Relaxed structures from a DFT study of a free-standing (111) film of 6 cation layers cut from polar orthorhombic (Pca21) ZrO2; polar axis c, 1×2 cell, with 2 × (OH⁻ added on the positive face and H⁺ added on the negative face), doped with 2 Y for Zr and 1 O vacancy per 92 Å² cell

They can include metastable forms, forms that only their symmetry keeps from distorting, and reference structures, such as a clean host or a free molecule. Many lattices were held, and may come from another functional. Learned potentials proposed many of the starting structures, and made any amorphous part.

A film (4 H, 97 O, 2 Y and 46 Zr atoms), relaxed in r2SCAN+rVV10:
149
Lattice="7.1749 0 0 7.1432 12.7555 0 0 0 33.1" pbc="T T F"
H 8.62 3.82 7.015
H 9.231 11.583 6.99
O 8.076 3.351 7.657
O 9.157 11.024 7.769
O 4.669 6.391 8.155
O 12.275 12.059 8.212
O 0.526 0.432 8.312
O 8.858 5.854 8.253
O 3.722 2.681 8.442
O 7.191 8.854 8.379
Zr 7.123 11.306 8.914
Zr 3.543 4.924 8.993
O 10.551 8.886 8.956
Zr 1.745 1.834 9.072
Zr 8.802 7.734 9.149
Zr 5.426 8.006 9.119
Zr 5.239 1.3 9.191
Zr 10.775 11.024 9.222
Zr 7.333 4.607 9.334
O 6.78 2.619 9.573
O 3.324 0.321 9.715
O 7.003 6.635 9.83
O 12.685 10.092 9.907
O 9.142 3.795 10.057
O 5.176 4.635 10.129
O 8.588 11.023 10.233
O 10.063 6.439 10.384
O 13.395 12.705 10.463
O 1.569 1.424 11.146
O 4.564 2.055 11.113
O 8.255 8.434 11.087
O 5.195 7.801 11.161
O 10.818 11.001 11.406
O 7.313 4.663 11.52
Zr 3.461 0.437 11.896
Zr 5.416 3.693 11.997
Zr 7.078 6.82 11.965
Zr 12.436 9.758 12.08
Zr 8.94 10.092 12.066
Zr 7.174 0.231 12.229
Zr 8.885 3.348 12.159
O 3.394 4.491 12.322
Zr 10.795 6.609 12.252
O 6.923 10.865 12.379
O 10.569 8.68 12.741
O 6.979 2.291 12.76
O 5.493 5.777 12.905
O 9.052 12.159 12.912
O 5.134 0.174 13.047
O 8.768 6.557 13.047
O 2.84 1.979 13.309
O 6.437 8.39 13.291
O 5.185 3.437 14.132
O 8.23 4.061 14.097
O 11.776 10.449 14.058
O 8.757 9.819 14.16
O 7.25 0.271 14.473
O 10.85 6.655 14.489
Zr 7.046 2.455 14.901
Zr 10.631 8.846 14.888
Zr 8.973 5.719 15.008
Zr 12.52 12.094 14.99
Zr 5.261 5.363 15.081
Zr 8.823 11.763 15.091
O 3.372 0.123 15.25
Zr 3.589 2.252 15.182
O 6.951 6.501 15.216
Zr 7.161 8.636 15.181
O 3.385 4.303 15.722
O 6.945 10.686 15.723
O 5.452 1.425 15.856
O 9.031 7.804 15.852
O 1.578 2.164 15.992
O 5.153 8.557 15.985
O 6.427 4.025 16.28
O 10.022 10.41 16.272
O 8.748 5.454 17.1
O 4.634 6.07 17.05
O 12.327 11.844 17.112
O 8.212 12.447 17.055
O 7.224 8.664 17.444
O 3.655 2.287 17.452
Zr 3.45 4.466 17.86
Zr 7.017 10.855 17.856
Zr 5.258 1.015 18.039
Zr 1.782 1.366 17.975
Zr 8.825 7.39 18.017
Zr 5.345 7.745 17.954
O 6.956 2.132 18.147
Zr 7.144 4.257 18.167
O 10.524 8.516 18.16
Zr 10.733 10.66 18.156
O 6.94 6.323 18.671
O 10.522 12.712 18.708
O 9.019 3.458 18.839
O 12.597 9.836 18.831
O 8.723 10.544 18.947
O 5.138 4.183 18.98
O 10.009 6.044 19.202
O 13.61 12.424 19.232
O 4.738 1.691 20.005
O 8.285 8.03 20.004
O 1.551 1.136 20.092
O 5.142 7.516 20.079
O 10.791 10.669 20.449
O 7.173 4.276 20.452
Zr 3.482 0.152 20.843
Zr 7.005 6.488 20.78
Zr 8.912 9.756 20.904
Zr 5.312 3.386 20.987
Zr 12.394 9.424 21.045
Zr 8.84 3.019 21.062
O 3.364 4.191 21.121
Zr 10.665 6.323 21.077
O 6.93 10.54 21.143
Zr 14.254 12.699 21.126
O 10.492 8.371 21.638
O 6.897 2.001 21.713
O 5.377 5.605 21.846
O 8.966 11.894 21.783
O 8.617 5.986 21.919
O 12.302 12.475 21.941
O 3.028 1.714 22.09
O 6.603 8.077 22.127
O 8.82 9.62 23.024
O 8.555 3.472 23.116
O 12.003 9.837 23.147
O 5.238 3.381 23.165
O 10.599 6.459 23.264
O 0.131 0.129 23.476
Zr 6.877 2.187 23.826
Zr 10.531 8.461 23.763
Zr 8.828 5.393 23.919
Zr 8.732 11.483 23.887
Zr 5.06 5.364 23.967
Zr 6.908 8.61 24.029
Y 12.411 11.915 24.093
Y 3.352 2.21 24.178
O 10.266 12.619 24.343
O 8.549 7.481 24.523
O 6.935 5.076 24.613
O 5.259 7.54 24.61
O 5.364 1.353 24.831
O 3.37 4.489 24.812
O 7.027 10.527 24.785
O 10.146 10.007 25.222
O 1.257 2.099 25.301
H 1.089 1.61 26.11
H 9.839 9.785 26.105

A film (4 H, 97 O, 2 Y and 46 Zr atoms), relaxed in r2SCAN+rVV10:
149
Lattice="7.1749 0 0 7.1432 12.7555 0 0 0 33.1" pbc="T T F"
H 8.621 3.818 7.019
H 9.234 11.585 6.994
O 8.078 3.349 7.661
O 9.16 11.026 7.774
O 4.672 6.391 8.158
O 12.279 12.057 8.215
O 0.525 0.433 8.318
O 8.862 5.853 8.256
O 3.727 2.68 8.445
O 7.195 8.853 8.383
Zr 7.125 11.305 8.918
Zr 3.546 4.922 8.996
O 10.554 8.886 8.96
Zr 1.749 1.833 9.078
Zr 5.429 8.005 9.122
Zr 5.244 1.298 9.194
Zr 8.805 7.733 9.152
Zr 10.779 11.024 9.226
Zr 7.337 4.607 9.339
O 6.783 2.619 9.581
O 3.328 0.321 9.718
O 7.006 6.634 9.834
O 12.688 10.091 9.911
O 9.147 3.794 10.06
O 5.18 4.635 10.132
O 8.59 11.025 10.238
O 10.067 6.438 10.387
O 13.395 12.703 10.468
O 4.567 2.055 11.116
O 8.258 8.434 11.09
O 1.573 1.422 11.15
O 5.199 7.801 11.165
O 10.822 11 11.409
O 7.318 4.662 11.524
Zr 3.466 0.436 11.901
Zr 5.421 3.691 11.999
Zr 7.082 6.82 11.968
Zr 12.439 9.758 12.084
Zr 8.944 10.092 12.069
Zr 7.179 0.229 12.233
Zr 8.891 3.346 12.162
O 3.399 4.491 12.325
Zr 10.799 6.608 12.254
O 6.928 10.864 12.382
O 10.572 8.68 12.744
O 6.984 2.289 12.762
O 5.498 5.776 12.908
O 9.057 12.158 12.916
O 8.773 6.558 13.049
O 5.138 0.173 13.053
O 2.845 1.977 13.315
O 6.441 8.39 13.294
O 5.189 3.434 14.133
O 8.237 4.059 14.098
O 11.782 10.447 14.062
O 8.76 9.821 14.164
O 7.254 0.268 14.476
O 10.854 6.653 14.492
Zr 7.052 2.451 14.901
Zr 10.635 8.845 14.889
Zr 8.976 5.718 15.009
Zr 12.525 12.093 14.998
Zr 5.265 5.361 15.081
Zr 8.826 11.763 15.096
Zr 3.596 2.248 15.188
O 6.955 6.501 15.217
Zr 7.162 8.639 15.184
O 3.377 0.119 15.255
O 3.392 4.299 15.73
O 6.949 10.687 15.732
O 5.46 1.424 15.863
O 9.032 7.808 15.852
O 1.583 2.158 15.995
O 5.155 8.556 15.988
O 6.438 4.021 16.272
O 10.03 10.41 16.273
O 8.755 5.461 17.097
O 4.644 6.067 17.051
O 12.336 11.846 17.125
O 8.215 12.444 17.062
O 7.224 8.668 17.449
O 3.66 2.278 17.459
Zr 3.458 4.464 17.865
Zr 7.019 10.86 17.872
Zr 1.787 1.363 17.979
Zr 8.827 7.394 18.013
Zr 5.348 7.743 17.955
Zr 5.266 1.012 18.053
O 6.962 2.129 18.158
Zr 7.152 4.262 18.154
O 10.529 8.514 18.158
Zr 10.733 10.651 18.157
O 6.943 6.326 18.667
O 10.524 12.697 18.71
O 9.017 3.458 18.816
O 12.595 9.836 18.842
O 5.158 4.169 18.961
O 8.728 10.534 18.951
O 10.015 6.053 19.194
O 13.625 12.434 19.259
O 4.722 1.674 20.02
O 8.286 8.028 20.006
O 1.594 1.146 20.108
O 5.142 7.508 20.082
O 7.194 4.292 20.439
O 10.781 10.665 20.466
Zr 3.473 0.115 20.835
Zr 7.012 6.489 20.778
Zr 8.891 9.753 20.912
Zr 8.835 3.03 21.039
Zr 5.331 3.375 20.971
O 3.371 4.182 21.04
Zr 10.669 6.303 21.072
Zr 12.397 9.418 21.051
O 6.922 10.537 21.151
Zr 14.232 12.741 21.176
O 10.486 8.355 21.648
O 6.922 2.043 21.696
O 5.389 5.591 21.848
O 8.941 11.902 21.788
O 8.623 5.981 21.926
O 12.285 12.46 21.948
O 3.056 1.685 22.145
O 6.605 8.074 22.123
O 8.814 9.606 23.039
O 5.063 3.368 23.108
O 8.734 3.486 23.083
O 12.001 9.814 23.157
O 10.603 6.432 23.279
O 0.077 0.085 23.531
Zr 10.524 8.454 23.755
Zr 8.858 5.361 23.918
Zr 8.689 11.49 23.885
Y 6.935 2.345 23.961
Zr 5.053 5.322 23.96
Zr 6.903 8.596 24.035
Zr 3.425 2.187 24.065
Y 12.374 11.922 24.103
O 10.215 12.682 24.272
O 8.527 7.437 24.533
O 6.942 4.852 24.558
O 5.286 7.48 24.61
O 5.114 1.397 24.831
O 3.399 4.409 24.809
O 7.006 10.492 24.807
O 10.182 10.041 25.203
O 1.653 2.102 25.313
H 1.714 1.477 26.041
H 9.916 9.844 26.106

A film (4 H, 97 O, 2 Y and 46 Zr atoms), relaxed in r2SCAN+rVV10:
149
Lattice="7.1749 0 0 7.1432 12.7555 0 0 0 33.1" pbc="T T F"
H 8.621 3.818 7.002
H 9.234 11.579 6.976
O 8.078 3.349 7.644
O 9.159 11.025 7.758
O 4.671 6.39 8.143
O 8.86 5.853 8.24
O 12.278 12.055 8.196
O 0.523 0.432 8.302
O 3.725 2.68 8.429
O 7.193 8.852 8.363
O 10.553 8.885 8.944
Zr 7.124 11.304 8.901
Zr 3.545 4.921 8.98
Zr 1.747 1.833 9.06
Zr 8.804 7.732 9.136
Zr 5.428 8.005 9.106
Zr 5.243 1.297 9.177
Zr 10.778 11.023 9.209
Zr 7.336 4.606 9.322
O 6.782 2.619 9.563
O 3.327 0.32 9.701
O 7.005 6.634 9.818
O 12.687 10.091 9.894
O 9.145 3.793 10.044
O 5.178 4.634 10.117
O 8.588 11.023 10.222
O 10.065 6.438 10.371
O 13.394 12.703 10.451
O 1.571 1.421 11.133
O 4.566 2.053 11.1
O 5.197 7.801 11.149
O 8.257 8.433 11.074
O 10.82 11 11.394
O 7.316 4.661 11.508
Zr 3.464 0.436 11.884
Zr 5.418 3.69 11.984
Zr 7.08 6.819 11.952
Zr 8.889 3.345 12.146
Zr 12.437 9.757 12.069
Zr 8.942 10.092 12.054
Zr 7.176 0.229 12.217
Zr 10.796 6.608 12.238
O 3.397 4.49 12.309
O 6.926 10.863 12.366
O 6.982 2.289 12.746
O 10.57 8.679 12.729
O 5.495 5.776 12.891
O 9.054 12.158 12.9
O 5.136 0.172 13.037
O 8.771 6.556 13.033
O 2.844 1.977 13.299
O 6.44 8.39 13.279
O 11.781 10.446 14.047
O 5.187 3.434 14.117
O 8.235 4.058 14.083
O 8.758 9.821 14.149
O 7.251 0.268 14.462
O 10.851 6.653 14.477
Zr 7.049 2.451 14.887
Zr 10.632 8.845 14.875
Zr 8.973 5.718 14.993
Zr 12.522 12.093 14.983
Zr 5.263 5.36 15.064
Zr 8.823 11.763 15.081
O 3.375 0.119 15.24
Zr 3.593 2.247 15.174
O 6.953 6.501 15.201
Zr 7.16 8.639 15.17
O 3.389 4.299 15.714
O 6.946 10.687 15.718
O 5.457 1.424 15.849
O 9.03 7.808 15.837
O 1.58 2.157 15.98
O 5.153 8.555 15.973
O 6.435 4.022 16.257
O 10.029 10.41 16.26
O 4.642 6.067 17.036
O 8.215 12.443 17.048
O 8.752 5.462 17.083
O 12.333 11.846 17.111
O 3.657 2.278 17.445
O 7.221 8.669 17.434
Zr 3.456 4.465 17.849
Zr 5.345 7.744 17.94
Zr 7.016 10.86 17.859
Zr 5.262 1.012 18.04
Zr 1.784 1.362 17.965
Zr 8.824 7.394 17.999
O 6.96 2.129 18.144
Zr 7.148 4.263 18.139
O 10.527 8.513 18.143
Zr 10.729 10.651 18.145
O 6.939 6.327 18.652
O 10.523 12.696 18.701
O 9.014 3.459 18.801
O 12.591 9.836 18.829
O 5.155 4.168 18.948
O 8.725 10.535 18.939
O 10.014 6.054 19.181
O 13.623 12.434 19.243
O 4.718 1.675 20.007
O 8.282 8.031 19.989
O 1.59 1.144 20.092
O 5.138 7.506 20.071
O 7.19 4.296 20.424
O 10.778 10.663 20.458
Zr 3.47 0.115 20.828
Zr 7.008 6.491 20.762
Zr 8.886 9.754 20.902
Zr 8.831 3.032 21.016
Zr 5.328 3.374 20.959
O 3.372 4.186 21.027
Zr 12.394 9.418 21.04
Zr 10.67 6.302 21.059
O 6.918 10.537 21.138
Zr 14.232 12.741 21.159
O 10.482 8.352 21.641
O 6.916 2.042 21.68
O 5.392 5.589 21.847
O 8.935 11.901 21.772
O 8.624 5.996 21.905
O 12.288 12.462 21.935
O 3.049 1.695 22.127
O 6.606 8.076 22.108
O 8.709 3.507 23.04
O 8.815 9.613 23.03
O 5.058 3.361 23.108
O 12.004 9.807 23.147
O 10.602 6.424 23.272
O 0.086 0.092 23.519
Zr 10.518 8.453 23.743
Y 6.941 2.337 23.948
Zr 8.848 5.364 23.89
Zr 8.693 11.496 23.881
Zr 5.046 5.311 23.957
Zr 6.893 8.599 24.021
Zr 3.43 2.163 24.055
Y 12.38 11.922 24.092
O 10.228 12.692 24.197
O 8.522 7.438 24.514
O 6.938 4.842 24.565
O 5.283 7.473 24.6
O 5.12 1.391 24.825
O 3.375 4.398 24.813
O 7.001 10.493 24.793
O 10.188 10.061 25.183
O 1.669 2.08 25.337
H 1.737 2.629 26.124
H 9.944 9.887 26.096

A film (4 H, 97 O, 2 Y and 46 Zr atoms), relaxed in r2SCAN+rVV10:
149
Lattice="7.1749 0 0 7.1432 12.7555 0 0 0 33.2" pbc="T T F"
H 9.202 10.696 6.982
H 8.44 3.594 7.204
O 9.056 11.109 7.837
O 7.919 3.158 7.887
O 4.608 6.339 8.264
O 8.821 5.747 8.386
O 7.159 8.815 8.431
O 12.27 12.023 8.509
O 3.719 2.649 8.65
O 10.514 8.864 8.997
Zr 7.098 11.047 8.969
O 0.213 0.353 9.059
Zr 3.503 4.845 9.149
Zr 5.383 7.93 9.221
Zr 1.712 1.768 9.335
Zr 8.802 7.642 9.275
Zr 10.697 10.987 9.407
Zr 5.155 1.239 9.521
Zr 7.256 4.564 9.517
O 3.182 0.294 9.827
O 6.975 6.618 9.92
O 6.613 2.638 9.962
O 12.668 10.026 10.002
O 9.083 3.732 10.195
O 5.13 4.709 10.304
O 8.55 10.907 10.28
O 10.024 6.419 10.509
O 8.261 8.39 11.173
O 5.452 0.128 11.32
O 5.168 7.76 11.271
O 1.572 1.408 11.365
O 4.215 2.244 11.357
O 10.753 10.909 11.538
O 7.313 4.713 11.657
Zr 5.39 3.704 12.145
Zr 7.079 6.818 12.096
Zr 3.432 0.493 12.193
Zr 12.433 9.715 12.183
Zr 8.889 10.056 12.221
Zr 7.212 0.263 12.317
Zr 8.868 3.394 12.338
O 6.899 10.862 12.326
Zr 10.784 6.607 12.404
O 3.344 4.556 12.507
O 6.881 2.286 12.811
O 10.571 8.664 12.899
O 8.974 12.127 12.918
O 5.491 5.775 13.064
O 8.757 6.597 13.203
O 6.49 8.391 13.391
O 2.657 2.058 13.525
O 11.946 10.379 14.125
O 3.93 0.18 14.28
O 5.126 3.432 14.277
O 8.221 4.118 14.262
O 8.763 9.81 14.305
O 6.904 0.116 14.36
O 10.85 6.669 14.649
Zr 10.639 8.879 15.011
Y 7.053 2.389 15.098
Zr 5.263 5.367 15.238
Zr 8.963 5.744 15.155
Y 8.815 11.948 15.233
Zr 3.658 2.252 15.322
Zr 7.173 8.658 15.323
O 6.952 6.531 15.381
Zr 12.474 11.899 15.35
O 3.352 4.286 15.893
O 1.808 1.587 16.001
O 9.05 7.875 16.034
O 6.99 10.665 15.982
O 5.333 1.261 16.122
O 5.163 8.563 16.136
O 10.386 10.684 16.288
O 6.376 4.085 16.493
O 4.622 6.092 17.213
O 8.752 5.494 17.274
O 12.387 11.846 17.411
O 8.186 12.418 17.398
O 3.657 2.334 17.626
O 7.223 8.655 17.633
Zr 3.464 4.49 18.029
Zr 5.352 7.757 18.114
Zr 7.055 10.843 18.11
Zr 1.821 1.367 18.17
O 7.008 2.146 18.218
Zr 8.828 7.411 18.2
Zr 5.283 1.048 18.259
Zr 7.148 4.313 18.333
O 10.526 8.56 18.271
Zr 10.764 10.658 18.34
O 6.949 6.349 18.875
O 10.531 12.727 18.882
O 9.017 3.473 18.987
O 12.592 9.825 19.035
O 5.155 4.18 19.149
O 8.783 10.5 19.132
O 10.047 6.084 19.391
O 13.595 12.473 19.477
O 4.664 1.722 20.219
O 8.263 8.072 20.205
O 1.611 1.153 20.301
O 5.17 7.528 20.268
O 7.222 4.321 20.596
O 10.813 10.713 20.611
Zr 3.466 0.143 21.014
Zr 7.027 6.526 20.991
Zr 5.362 3.395 21.141
Zr 8.954 9.75 21.135
Zr 8.815 3.087 21.248
Zr 12.397 9.454 21.246
O 3.354 4.18 21.323
Zr 3.57 6.341 21.269
O 6.95 10.541 21.307
Zr 7.155 12.72 21.317
O 6.94 1.982 21.869
O 10.522 8.357 21.86
O 5.42 5.505 21.961
O 9.006 11.871 21.978
O 8.742 6.145 22.072
O 12.317 12.53 22.106
O 2.919 1.714 22.414
O 6.492 8.088 22.397
O 5.178 3.218 23.238
O 8.196 3.738 23.19
O 8.755 9.58 23.237
O 11.775 10.114 23.2
O 0.076 0.009 23.583
O 3.64 6.391 23.553
Zr 8.91 5.504 24.017
Zr 12.478 11.879 24.042
Zr 7.022 2.127 24.078
Zr 5.153 5.051 24.082
Zr 10.6 8.496 24.07
Zr 8.731 11.411 24.093
Zr 3.418 2.028 24.319
Zr 6.995 8.394 24.308
O 6.883 6.088 24.36
O 10.451 12.462 24.386
O 5.285 1.144 24.829
O 3.28 4.174 24.805
O 8.861 7.512 24.823
O 6.857 10.536 24.81
O 1.558 1.801 25.063
O 5.135 8.151 25.053
O 6.273 3.683 25.444
O 9.852 10.043 25.448
H 6.772 3.974 26.21
H 10.346 10.331 26.218

A film (4 H, 97 O, 2 Y and 46 Zr atoms), relaxed in r2SCAN+rVV10:
149
Lattice="7.1749 0 0 7.1432 12.7555 0 0 0 33.1" pbc="T T F"
H 9.196 11.473 6.99
H 8.609 3.764 7.081
O 8.063 3.286 7.713
O 9.111 10.967 7.803
O 4.667 6.295 8.205
O 12.252 11.965 8.244
O 8.852 5.774 8.313
O 0.448 0.381 8.389
O 7.175 8.76 8.418
O 3.717 2.636 8.492
O 10.537 8.805 8.971
Zr 7.092 11.225 8.955
Zr 1.722 1.767 9.122
Zr 3.54 4.832 9.052
Zr 5.243 1.225 9.226
Zr 8.788 7.657 9.202
Zr 5.411 7.921 9.155
Zr 10.744 10.943 9.242
Zr 7.329 4.537 9.404
O 6.764 2.56 9.628
O 3.293 0.253 9.712
O 6.994 6.56 9.89
O 12.669 10.012 9.938
O 9.127 3.717 10.122
O 5.172 4.577 10.206
O 8.55 10.936 10.265
O 10.051 6.371 10.436
O 13.328 12.623 10.526
O 4.559 1.978 11.143
O 8.246 8.362 11.147
O 1.544 1.355 11.189
O 5.181 7.731 11.199
O 10.783 10.904 11.416
O 7.311 4.598 11.619
Zr 3.448 0.341 11.891
Zr 7.057 6.761 12.018
Zr 5.396 3.618 12.06
Zr 12.418 9.685 12.098
Zr 8.91 10.036 12.132
Zr 8.857 3.245 12.227
Zr 7.117 0.182 12.284
Zr 10.771 6.534 12.297
O 3.37 4.414 12.369
O 6.902 10.795 12.432
O 6.938 2.24 12.786
O 10.56 8.607 12.784
O 9.03 12.123 12.919
O 5.467 5.747 12.966
O 5.026 0.005 13.109
O 8.743 6.467 13.12
O 2.903 1.853 13.339
O 6.419 8.329 13.345
O 11.764 10.362 14.072
O 5.153 3.49 14.206
O 8.737 9.7 14.22
O 8.472 3.873 14.284
O 7.085 0.16 14.482
O 10.812 6.624 14.555
Zr 10.608 8.805 14.921
Zr 12.587 11.91 15.048
Y 6.97 2.35 15.084
Zr 8.957 5.693 15.075
Zr 3.488 2.449 15.165
Zr 5.246 5.391 15.155
Zr 7.16 8.588 15.231
Y 8.771 11.809 15.195
O 6.973 6.458 15.256
O 4.965 1.138 15.765
O 6.927 10.618 15.827
O 1.821 1.521 15.887
O 3.374 4.356 15.869
O 9.03 7.795 15.971
O 5.144 8.479 16.039
O 10.242 10.517 16.266
O 6.347 4.105 16.398
O 8.71 5.449 17.203
O 4.594 6.076 17.175
O 12.345 11.823 17.197
O 8.161 12.356 17.311
O 3.633 2.355 17.547
O 7.197 8.635 17.533
O 6.933 2.064 17.867
Zr 1.783 1.337 18.025
Zr 3.428 4.48 17.998
Zr 5.321 7.741 18.037
Zr 6.99 10.82 17.988
Zr 5.19 0.985 18.076
Zr 8.791 7.38 18.118
Zr 7.104 4.292 18.235
O 10.489 8.511 18.238
Zr 10.708 10.621 18.228
O 10.489 12.693 18.744
O 6.913 6.318 18.787
O 8.925 3.403 18.876
O 12.548 9.808 18.931
O 8.716 10.474 19.047
O 5.134 4.151 19.067
O 9.979 6.04 19.331
O 13.516 12.445 19.336
O 4.649 1.67 20.074
O 8.2 8.04 20.122
O 1.549 1.11 20.165
O 5.128 7.488 20.186
O 7.177 4.276 20.504
O 10.766 10.683 20.513
Zr 3.421 0.105 20.886
Zr 6.983 6.487 20.904
Zr 5.313 3.339 21.04
Zr 8.905 9.722 21.027
Zr 8.764 3.038 21.141
Zr 12.344 9.42 21.147
O 3.309 4.128 21.194
Zr 3.532 6.306 21.196
O 6.891 10.514 21.212
Zr 14.27 12.677 21.183
O 6.896 1.938 21.76
O 10.473 8.32 21.764
O 5.374 5.456 21.872
O 8.954 11.845 21.86
O 8.699 6.102 21.986
O 12.263 12.499 21.989
O 2.884 1.672 22.287
O 6.44 8.051 22.308
O 5.13 3.171 23.137
O 8.157 3.692 23.088
O 8.705 9.55 23.133
O 11.723 10.079 23.096
O 3.595 6.35 23.464
O 7.166 12.727 23.462
Zr 8.861 5.461 23.927
Zr 12.432 11.842 23.927
Zr 6.978 2.081 23.97
Zr 5.108 5.004 23.988
Zr 10.549 8.464 23.974
Zr 8.681 11.383 23.977
Zr 3.374 1.978 24.202
Zr 6.946 8.363 24.213
O 6.835 6.044 24.273
O 10.404 12.429 24.272
O 5.239 1.101 24.721
O 3.234 4.127 24.701
O 8.811 7.478 24.72
O 6.808 10.506 24.701
O 1.515 1.746 24.95
O 5.085 8.126 24.958
O 6.232 3.633 25.341
O 9.799 10.015 25.341
H 6.73 3.923 26.108
H 10.293 10.307 26.11

A film (4 H, 97 O, 2 Y and 46 Zr atoms), relaxed in r2SCAN+rVV10:
149
Lattice="7.1749 0 0 7.1432 12.7555 0 0 0 33.2" pbc="T T F"
H 9.25 11.514 7.025
H 8.628 3.787 7.073
O 8.091 3.322 7.722
O 9.163 11.026 7.848
O 4.685 6.373 8.214
O 8.888 5.824 8.305
O 12.296 12.008 8.273
O 0.476 0.432 8.395
O 7.212 8.833 8.442
O 3.764 2.667 8.495
Zr 3.575 4.881 9.034
O 10.574 8.862 9.008
Zr 7.132 11.276 8.992
Zr 1.768 1.802 9.132
Zr 5.295 1.257 9.242
Zr 8.827 7.71 9.195
Zr 5.445 7.985 9.184
Zr 10.792 11 9.295
Zr 7.376 4.587 9.404
O 6.804 2.614 9.663
O 3.351 0.302 9.762
O 7.032 6.617 9.886
O 12.704 10.065 9.982
O 9.184 3.757 10.116
O 5.214 4.626 10.173
O 8.611 10.99 10.298
O 10.073 6.41 10.437
O 13.402 12.668 10.543
O 8.299 8.405 11.148
O 1.559 1.375 11.174
O 4.616 2.015 11.154
O 5.217 7.786 11.227
O 10.836 10.969 11.482
O 7.359 4.652 11.598
Zr 3.482 0.42 11.961
Zr 5.457 3.655 12.006
Zr 7.132 6.819 12.015
Zr 8.955 10.078 12.143
Zr 8.934 3.298 12.221
Zr 12.455 9.734 12.164
Zr 7.19 0.215 12.312
Zr 10.799 6.589 12.291
O 3.45 4.466 12.365
O 6.941 10.841 12.441
O 7.028 2.295 12.848
O 10.582 8.659 12.818
O 5.528 5.778 12.919
O 9.057 12.123 12.977
O 5.16 0.147 13.128
O 8.793 6.51 13.137
O 2.856 1.916 13.266
O 6.479 8.364 13.367
O 5.26 3.489 14.161
O 8.754 9.789 14.247
O 11.814 10.407 14.169
O 8.47 3.972 14.269
O 10.879 6.62 14.526
O 7.271 0.278 14.565
Zr 7.021 2.441 15.006
Zr 5.342 5.366 14.976
Zr 10.648 8.836 14.959
Zr 9.03 5.725 15.129
Zr 12.502 12.116 15.091
Zr 8.833 11.738 15.167
O 3.361 0.077 15.315
Y 3.51 2.346 15.286
O 7.013 6.461 15.282
Zr 7.162 8.625 15.287
O 6.903 10.669 15.811
O 5.501 1.42 16.021
O 9.06 7.769 15.964
O 5.134 8.304 16.019
O 3.649 4.628 16.095
O 1.425 2.24 16.259
O 6.398 4.106 16.354
O 10.039 10.381 16.35
O 8.219 12.41 17.146
O 12.291 11.836 17.227
O 8.726 5.423 17.257
O 7.258 8.725 17.531
O 3.573 2.253 17.642
Zr 6.979 10.851 17.963
Zr 5.199 1.006 18.144
Zr 1.694 1.32 18.112
Zr 3.318 4.346 18.124
Zr 8.755 7.407 18.145
Zr 7.108 4.249 18.237
Y 5.269 7.797 18.189
O 10.361 8.615 18.324
Zr 10.657 10.676 18.269
O 6.872 2.148 18.375
O 6.932 6.299 18.834
O 10.482 12.708 18.847
O 8.932 3.435 19.01
O 5.126 4.252 19
O 12.546 9.875 18.973
O 8.648 10.617 19.133
O 10.303 6.167 19.17
O 13.59 12.453 19.338
O 8.231 8.036 20.143
O 4.622 1.71 20.158
O 1.562 1.143 20.251
O 5.173 7.556 20.374
O 7.158 4.31 20.554
O 10.742 10.698 20.568
Zr 3.41 0.135 20.953
Zr 6.987 6.508 20.961
Zr 5.323 3.374 21.058
O 3.314 4.188 21.139
Zr 8.888 9.751 21.07
Zr 8.753 3.068 21.214
Zr 3.56 6.357 21.213
Zr 12.341 9.486 21.234
Zr 14.276 12.702 21.218
O 6.891 10.551 21.297
O 6.896 1.966 21.814
O 10.453 8.357 21.821
O 5.366 5.488 21.907
O 8.95 11.884 21.924
O 8.735 6.107 21.982
O 12.274 12.51 22.027
O 2.878 1.732 22.355
O 6.517 8.103 22.382
O 8.158 3.731 23.142
O 5.129 3.215 23.153
O 8.725 9.601 23.19
O 11.729 10.112 23.165
O 0.025 0.013 23.516
O 3.609 6.39 23.486
Zr 6.976 2.117 24.014
Zr 5.118 5.043 24.02
Zr 8.88 5.504 23.953
Zr 10.553 8.499 24.024
Zr 8.686 11.425 24.034
Zr 12.443 11.887 23.979
Zr 3.37 2.022 24.262
O 6.855 6.066 24.292
Zr 6.96 8.407 24.277
O 10.413 12.47 24.319
O 3.238 4.173 24.738
O 5.241 1.146 24.766
O 8.825 7.503 24.765
O 6.81 10.55 24.759
O 1.512 1.789 25.005
O 5.092 8.143 25.003
O 6.213 3.67 25.381
O 9.802 10.05 25.399
H 6.724 3.972 26.135
H 10.291 10.331 26.175
